Calculated properties

We ran G0W0@ωB97X-D3(BJ)//ωB97X-D3(BJ) on gaseous IrClBr2 (name: dibromochloroiridium) (remark: not checked against measurements) and found that its electron binding energy of occupied level 1, numbered downward from the highest with degenerate levels taken together is 9.2 eV, its electron binding energy of occupied level 2, numbered downward from the highest with degenerate levels taken together is 9.6 eV, its electron binding energy of occupied level 3, numbered downward from the highest with degenerate levels taken together is 9.7 eV, its electron binding energy of occupied level 4, numbered downward from the highest with degenerate levels taken together is 10.0 eV, its electron binding energy of occupied level 5, numbered downward from the highest with degenerate levels taken together is 10.3 eV and its electron binding energy of occupied level 6, numbered downward from the highest with degenerate levels taken together is 10.6 eV.